[RPBE] rhombohedral Ca₅Pd₃Sb₂ (R3̄m), (0001) surface plane: E_ads(H) from RPBE = -0.37 eV